Simulation summary

Ge7O20Ti3 (space group Cmmm) | DFT (r2SCAN) | magnetic moment 0.00 μB/atom
CdEr4S7 (space group Cm) | r²SCAN+rVV10 (remark: 4f moments left out) | magnetic moment 0.00 μB/atom
Mg2Tl (space group P-62m) | DFT (r2SCAN) | magnetic moment 0.00 μB/atom
Mg8O16V5 (space group C2/m) | r²SCAN+U (remark: the magnetic order is undecided) | magnetic moment 0.00 μB/atom